First-principles data

* CoRhScSn [Pmmm, No. 47]: WC (remark: doubtful: it includes the strain energy of another functional's geometry) energy of mixing from ScCo2Sn and ScRh2Sn in the P4/mmm structure 21.26 meV/atom